Simulation summary

HSE gives a 2D form of Sn2HfF8 (space group C2/m) (1 ML) a calculated band gap of 5.9 eV.

HSE predicts that a (11-20) slab of Al4PAs3 (space group P3m1) (slab thickness = 9.9 Å) has a calculated band gap of 2.3 eV.

r2SCAN+D3(BJ) predicts that a sheet of 1T-HfTe2 (space group P-3m1) (1 layer) has a calculated band gap of 0.0 eV.

HSE predicts that Ba3Ca (space group P4/mmm) has a calculated band gap of 0.0 eV.

PBEsol+DMFT gives NiAsS (space group Pca21) a calculated band gap of 0.0 eV.

rev-vdW-DF2 predicts that a (110)-oriented film of MoRu3Si2 (~8 Å thick, indexed on the ordered crystal's axes, outermost Ru replaced by Pt) has a calculated band gap of 0.0 eV.

HSE predicts that a (010) slab of BaSr2FeO5 (space group Immm) (slab thickness = 8.8 Å) has a calculated band gap of 0.0 eV.

SCAN+rVV10 predicts that the (001) surface of BaCuBSe3 (space group C2/m) (21.2 Å film) has a calculated band gap of 1.2 eV.

HSE gives Zr4Au4Al3Ga (space group P-43m) a calculated band gap of 0.9 eV.

HSE predicts that a (11-20) slab of Sc4InSnC2 (space group P-6m2) (slab thickness = 5.0 Å) has a calculated band gap of 0.0 eV.

HSE predicts that Y2CdMgAs2O2 (space group P-4m2) has a calculated band gap of 1.7 eV.

HSE predicts that Zn4SiGe3O12 (space group Cm) has a calculated band gap of 4.7 eV.

GGA-PBEsol gives In3Al3GaP2As5 (space group Cm) a calculated band gap of 0.9 eV.

HSE gives a (11-20) slab of Nb2CSi (space group P63/mmc) (slab thickness = 8.0 Å) a calculated band gap of 0.0 eV.

HSE03 gives Mg6RhBi2 (space group P-62m) a calculated band gap of 0.0 eV.

HSE12 gives a (11-20) slab of Lu2O2Se (space group P-3m1) (slab thickness = 3.7 Å) a calculated band gap of 3.5 eV.

HISS gives a (100) slab of La4GaSb (space group C2/c) (slab thickness = 8.2 Å) a calculated band gap of 0.0 eV.

GGA-PBEsol gives Mn2Ni3Cu (space group P4/mmm) a calculated band gap of 0.0 eV.

LDA gives a (001) slab of Rb2Te5 (space group C2/m) (slab thickness = 15.3 Å) a calculated band gap of 0.3 eV.

GGA-PBEsol gives a (110) slab of Ti8C3N2 (space group C2/m) (slab thickness = 5.1 Å) a calculated band gap of 0.0 eV.

HSE predicts that a (100) slab of CaRh2GaGe (space group I4mm) (slab thickness = 8.3 Å) has a calculated band gap of 0.0 eV.

r²SCAN gives SrAl2S2Se2 (space group Cccm) a calculated band gap of 4.0 eV.

GGA-PBEsol gives a (101) film of Pt4Ag (about 10 Å thick ({531} on the underlying cubic axes)) a calculated band gap of 0.0 eV.

DSH gives BeZnS2 (space group Cm) a calculated band gap of 4.4 eV.